r2SCAN+U gives BaCeInBr6 (P-31c, trigonal) a Ba 5p electron count per atom (filled states) of 6.0, a DOS-weighted average of E − E_VBM over occupied Ba 5p states of -12.45 eV, a Ce 5d electron count per atom (filled states) of 1.6, a Ce 4f electron count per atom (filled states) of 1.2, a DOS-weighted average of E − E_VBM over occupied Ce 4f states of -0.12 eV and an In 5s electron count per atom (filled states) of 2.0.